Computed values

| Compound | Space group | Case | Functional | Remark | Result |
|---|---|---|---|---|---|
| Ni2CuAl | I4/mmm, no. 139 | +0.5% biaxial strain parallel to (001) | DFT-PBEsol | without LO-TO splitting | ω_max(Γ) 334 cm⁻¹ |
| Cr3Si-type Mo3Al | - | - | PET-OMat-S (machine-learned potential) | - | highest Γ-point phonon frequency of the simulation cell 340.9 cm⁻¹ |
| InGeGaSe3 | Fmm2 | - | HISS | - | volume 23 Å³ per atom |
| Ag3Cu | P63/mmc, no. 194 | constrained to the Pt3Cu lattice | DFT-PBEsol | - | N(E) within ~0.2 eV of EF 0.316 states/eV per atom |
| Sr3STe2 | P-3m1 | - | DFT-PBEsol | - | lowest zone-center optical phonon frequency (negative if imaginary) 67.39 cm⁻¹; ε∞ (isotropic average) 5.893; orientationally averaged refractive index in the long-wavelength limit 2.428; birefringence (ne − no) -0.020 |
| MgHg3S3Se | R3m, no. 160 | - | DFT-PBEsol | - | B0 56 GPa |
| MoHfFeAl | P4mm, no. 99 | - | DFT-HSE06 | doubtful: it includes the strain energy of another functional's geometry | ΔEf 0.0 eV atom⁻¹ |
| Ti2CuGe | P4/mmm, no. 123 | -0.5% biaxial strain parallel to (001) | DFT-r2SCAN | without LO-TO splitting | ω_max(Γ) 330 cm⁻¹ |
| Sr4SeS5 | Cm, no. 8 | - | DFT-HSE06 | - | computed band-gap energy 2.7 eV |
| Sc2GeS4 | C2/m, no. 12 | - | DFT-PBEsol | - | hole effective mass mh* harmonically averaged over directions 0.675 m_0; Voigt–Reuss–Hill shear modulus 32.88 GPa; polycrystalline Young's modulus (Hill) 83.34 GPa; Poisson's ratio (Hill) 0.267; polycrystalline longitudinal sound velocity 5.600 km s⁻¹ |
| Heusler TiCu2Al | - | - | r2SCAN+SOC | - | ΔEf -0.3 eV atom⁻¹ |
| Ti2Mo2C3 | C2/m, no. 12 | - | DFT (LDA) | - | computed band-gap energy 0.0 eV |